{"formula": "CuLi6B4O10", "sg": "P1, triclinic", "case": "neutral copper antisite on the boron site (site 2 of 4), simulation box of 42 atoms", "xc": "HSE06 hybrid DFT", "calculated gap between the highest occupied and lowest unoccupied levels [eV]": 2.570, "total magnetic moment per cell [μB]": 2, "maximum site-projected spin moment [μB]": 0.754}
{"formula": "Sn2SiGeN4", "sg": "Cm", "xc": "HSE06 hybrid DFT", "remark": "doubtful: it includes the strain energy of another functional's geometry", "formation energy per atom [eV atom⁻¹]": -0.20}
{"formula": "Li2TlBiCl6", "sg": "R-3, No. 148", "case": "neutral Tl_{i}, 30-atom cell", "xc": "AM05", "total magnetic moment per cell [μB]": 1, "maximum site-projected spin moment [μB]": 0.639}
{"formula": "In8Sn3", "sg": "C2/m", "case": "(100) surface, 5.1 Å film", "xc": "MACE-MPA-0 (machine-learned potential)", "surface energy γ [J/m2]": 0.35}
{"formula": "MnBi2Te4", "sg": "P-1, No. 2", "case": "Pb_{Bi} (6-fold site), 1 in 8", "xc": "r2SCAN meta-GGA", "remark": "not the ground state", "total magnetic moment per cell [μB]": 19, "maximum site-projected spin moment [μB]": 4.520}
{"formula": "ScInS2 (11-20)", "sg": "P63/mmc, No. 194", "case": "3.7 Å film", "xc": "r2SCAN meta-GGA", "surface energy γ [J/m2]": 0.46}
{"formula": "GaAlSb2 (110)", "sg": "I-42d, No. 122", "case": "17.4 Å film", "xc": "r2SCAN meta-GGA", "ionisation energy [eV]": 4.87}
{"formula": "Li2UN2", "sg": "P-3m1", "case": "(11-20) surface, 6.9 Å film", "xc": "DFT-LDA", "remark": "doubtful: it includes the strain energy of another functional's geometry", "surface energy γ [J/m2]": 1.50}
{"formula": "Zr2Ti3NbN6", "sg": "Pm, No. 6", "case": "neutral V_{Zr} (site 2 of 2), 24-atom cell, from the pure elements", "xc": "HSE06 hybrid DFT", "remark": "doubtful: it includes the strain energy of another functional's geometry", "ΔE_f [eV]": 3.09}
{"formula": "Sc5Zn4Al", "sg": "P4/mmm", "case": "(101) surface, 9.7 Å film", "xc": "PET-OMat-S (machine-learned potential)", "surface energy γ [J/m2]": 1.37}
{"formula": "Ti3Ir2Sn3", "sg": "P-62m, No. 189", "case": "Zr_{Ti}, 1 in 9", "xc": "HSE06 hybrid DFT", "near-Fermi-level density of states (DOS, window half-width ≈ 0.4 eV) [states/eV per atom]": 0.528}
{"formula": "Li2B2SeS3", "sg": "C2, No. 5", "xc": "HSE06 hybrid DFT", "ΔH_mix relative to LiBSe2 (I-42d) and LiBS2 (I-42d) [meV per atom]": 3.076, "directionally averaged hole effective mass (harmonic mean) [m0]": 0.447}
{"formula": "Ta2WMn", "sg": "Fm-3m, No. 225", "xc": "PBEsol+SOC", "near-Fermi-level density of states (DOS, window half-width ≈ 0.2 eV) [states/eV per atom]": 0.620}
{"formula": "Cu6MnO8", "sg": "I4/mmm, No. 139", "case": "Al_{Cu}, 1 in 12", "xc": "r2SCAN+rVV10", "remark": "doubtful: the cells may be in different spin or electronic states, so their differences needn't come from the stated change", "spin polarization near the Fermi level [%]": 21.72, "total magnetic moment per cell [μB]": 13.9}
{"formula": "Ti2Fe2CoIrIn2", "sg": "P-4m2, No. 115", "xc": "SevenNet-0 (machine-learned potential)", "ΔH_mix relative to TiFeIrIn (F-43m) and TiFeCoIn (F-43m) [meV per atom]": 4.609}
{"formula": "PdNi5", "sg": "P-3m1, No. 164", "xc": "SevenNet-l3i5 (machine-learned potential)", "G_VRH [GPa]": 72.26, "VRH-averaged elastic modulus E [GPa]": 195.3, "C11 [GPa]": 335.9, "C12 [GPa]": 177.5, "C13 [GPa]": 143.2, "C33 [GPa]": 374.8}
{"formula": "CaYO2Cl", "sg": "C2/m, No. 12", "xc": "DFT-LDA", "calculated bandgap [eV]": 3.89}
{"formula": "Li3TaO4", "sg": "P2/c, No. 13", "case": "neutral V_{Li} (site 4 of 6), 48-atom cell, from the pure elements", "xc": "DFT (PBEsol)", "remark": "doubtful: the cell isn't fully relaxed", "ΔE_f [eV]": 4.93}
{"formula": "AgZn7Ga4", "sg": "P-3m1, No. 164", "case": "neutral Ag_{Zn} (site 2 of 4), 48-atom cell", "xc": "HSE06 hybrid DFT", "near-Fermi-level density of states (DOS, window half-width ≈ 0.4 eV) [states/eV per atom]": 0.284}
{"formula": "CeRuSn (001)", "sg": "C2/m, No. 12", "case": "9.6 Å film", "xc": "r2SCAN+SOC", "remark": "doubtful: the average over energy may be far from the value at the Fermi level itself, and can even change the other way", "near-Fermi-level density of states (DOS, window half-width ≈ 0.2 eV) [states/eV per atom]": 0.853}
{"formula": "BiSb5Se6Te3", "sg": "Cm, No. 8", "case": "ultrathin sheet, 1 layer", "xc": "MACE-MPA-0+D3(BJ) (machine-learned potential)", "formation energy per atom [eV atom⁻¹]": -0.17}
{"formula": "VRu2Zn", "sg": "Fm-3m", "case": "neutral Zn vacancy, 32-atom cell, from the pure elements", "xc": "DFT (PBEsol)", "ΔE_f [eV]": 2.62}
{"formula": "ZrTaC2 (100)", "sg": "P4/nmm, No. 129", "case": "8.0 Å film", "xc": "HSE06 hybrid DFT", "near-Fermi-level density of states (DOS, window half-width ≈ 0.2 eV) [states/eV per atom]": 0.217}
{"formula": "ScZrZn3", "sg": "Cmcm, No. 63", "xc": "SG4", "near-Fermi-level density of states (DOS, window half-width ≈ 0.2 eV) [states/eV per atom]": 0.855}